Crystal, Space group, Functional, Remark, Energy of mixing from Ni3In and Ni3Sb in the Pm-3m structure [meV/atom]
Ni9In2Sb, P-3m1, HSEsol, doubtful, -35.03